Calculated properties

compound	system	functional	heat of solution of platinum on the ruthenium sublattice [eV]	solution energy of Pt on the Ru site at saturation [eV]	change in supercell volume on replacing one ruthenium atom with platinum [Å³]
B2 RuSi	platinum dissolved at low concentration	DFT-r2SCAN	0.81	1.81	4.3